DFT results

crystal & symmetry & case & theory & remark & result & experiment \\
\hline
orthorhombic cadmium stannate & - & [001], [010] shear strain component = +2.4% & DFT (LDA) & - & calculated bandgap 0.52 eV & - \\
Zn$_2$HfO$_4$ & Imma & - & DFT-PBEsol & - & electron effective mass m* 0.30 m_0 & - \\
Sr$_2$ZnCuO$_4$ & Amm2 & - & DFT-r2SCAN & - & density 5.617 g/cm^3; ⟨d$_{NN}$⟩ 2.113 angstrom; lattice parameter a 5.705 angstrom; lattice constant b 3.332 angstrom; lattice constant c 11.45 angstrom; Zn–neighbour distance averaged over the 4 closest atoms 1.960 angstrom & - \\
Ba$_2$AgCuP$_2$ & P$\bar{6}$m2 & - & vdW-DF-cx & - & formation energy -0.79 eV/atom & - \\
YCuZnAl & R3m & - & PET-MAD-S 1.6 (machine-learned potential) & - & shear modulus (VRH average) 47.33 GPa; VRH-averaged elastic modulus E 118.2 GPa; C$_{11}$ 179.5 GPa; C$_{12}$ 45.13 GPa; C$_{13}$ 53.59 GPa; C$_{33}$ 83.46 GPa & - \\
CaLi$_2$InS$_4$ & I$\bar{4}$2m & - & PET-MAD-S 1.6 (machine-learned potential) & - & volume 21.2 A^3/atom & - \\
AgTaCl6 & R-3 & at 1.5 GPa & DFT-PBEsol & - & volume 22.7 A^3/atom & - \\
HfZrRh$_2$As$_2$ & P$\bar{4}$m2 & - & PBEsol+U & - & B$_0$ 167 GPa & - \\
MoPt$_3$ & P4/mmm & - & PET-OMAD-S (machine-learned potential) & - & C$_{44}$ 100.8 GPa; Voigt-Reuss-Hill Poisson ratio ν$_{VRH}$ 0.331; longitudinal sound velocity v$_l$ (polycrystalline) 4.641 km/s; transverse elastic wave velocity in the polycrystal 2.333 km/s; Debye temperature Θ$_D$ from the average sound velocity 316.2 K & - \\
Ag$_2$W$_3$Mo$_3$O$_{16}$ & C2 & - & DFT-r2SCAN & - & formation energy -1.85 eV/atom & - \\
chalcopyrite MgGeSb$_2$ & - & under 1.5 GPa & MS-B86bl & - & volume 31.1 A^3/atom & - \\
CaAuAgIn & F-43m & - & r2SCAN+SOC & - & electronic density of states near the Fermi level (within about 0.2 eV) 0.388 states/eV per atom; Fermi velocity averaged over the Fermi surface 8.687 10⁵ m/s & - \\
GaAl$_3$PAs$_3$ & Cm & biaxial ε$_∥$ = -1%, (010) plane & PET-OMAD-S (machine-learned potential) & - & strain energy 1.995 meV atom⁻¹; mean in-plane stress (negative in compression) -1.435 GPa & - \\
bismuth telluride & R$\bar{3}$c & - & DFT-HSE06 & - & calculated bandgap 0.81 eV & Bi2Te3 (phase not stated): band gap 0.15 eV (approximate value) \\
NiZn$_8$ & I4/mmm & - & PET-OMat-S (machine-learned potential) & - & shear modulus (VRH average) 17.93 GPa; VRH-averaged elastic modulus E 50.24 GPa; C$_{11}$ 108.7 GPa; C$_{12}$ 67.73 GPa; C$_{13}$ 75.85 GPa; C$_{33}$ 104.5 GPa & - \\
Be$_2$Cd$_3$SSe$_4$ & Imm2 & - & WC & - & electron effective mass m* 0.13 m_0 & - \\
Mg$_2$Sc$_2$Au$_4$B & I4/mmm & in the Mg$_2$Sc$_2$Ir$_4$B lattice & DFT-HSE06 & - & electronic density of states near the Fermi level (within about 0.2 eV) 0.398 states/eV per atom & - \\
MgGe$_2$O$_5$ & Cmcm & - & DFT-PBEsol & - & Debye temperature Θ$_D$ from the average sound velocity 604.5 K & - \\
aluminum telluride & I4$_1$md & - & DFT-r2SCAN & - & volume 35.9 A^3/atom & - \\
Lu3InS & Pm-3m & - & DFT-HSE06 & - & electronic density of states near the Fermi level (within about 0.2 eV) 0.380 states/eV per atom & - \\
trinickel aluminide & Fm$\bar{3}$m & - & DFT (LDA) & - & volume 10.6 A^3/atom & - \\
Ga$_4$P$_3$As & P$\bar{4}$3m & - & DFT-PBEsol & - & lowest zone-center optical phonon frequency (negative if imaginary) 88.56 1/cm; average lattice thermal conductivity at 300 K 43.98 W m-1 K-1; isotopically pure lattice thermal conductivity κ$_{pure}$ at 300 K, averaged over x, y and z 45.51 W m-1 K-1 & - \\
Fe$_3$PbGe$_2$ & P$\bar{6}$m2 & - & DFT-HSE06 & - & lowest zone-center optical phonon frequency (negative if imaginary) 86.70 1/cm & - \\
lithium gallate & I$\bar{4}$2d & - & r2SCAN+D3(BJ) & - & formation energy -2.24 eV/atom & - \\
IrSnTe & P2$_1$/c & - & BLYP & doubtful: the gap is so narrow that the bands may be crossed or inverted & calculated minimum vertical band gap 0.506 eV & - \\
AgSn$_4$ & Ccce & - & DFT-r2SCAN & - & electronic density of states near the Fermi level (within about 0.4 eV) 0.440 states/eV per atom; Γ-point frequency of the computational cell's topmost phonon branch 135.6 1/cm & - \\
Be$_2$Ge$_2$P$_3$Sb & C2 & - & WC & - & electron effective mass m* 0.32 m_0 & - \\
In$_3$As$_2$ & P$\bar{3}$m1 & - & MACE-MPA-0 (machine-learned potential) & doubtful: it relaxed to a cell whose proportions differ from the given one's by over 8% & lowest zone-center optical phonon frequency (negative if imaginary) 44.78 1/cm & - \\
Hf$_2$V$_2$N$_3$ & Imm2 & - & OFR2 & - & electronic density of states near the Fermi level (within about 0.2 eV) 0.562 states/eV per atom & - \\
hafnium monosulfide & I4$_1$md & biaxial ε$_∥$ = -3%, (001) plane & DFT (LDA) & - & calculated bandgap 0.00 eV & - \\
Ti$_3$MoCuNi & I4/mmm & (110)-plane biaxial strain: +2%, cell clamped out of plane & DFT-r2SCAN & - & lowest zone-center optical phonon frequency (negative if imaginary) -52.07 1/cm & - \\
Co$_2$HfGa & P4/mmm & - & r2SCAN-L & - & volume 13.5 A^3/atom & - \\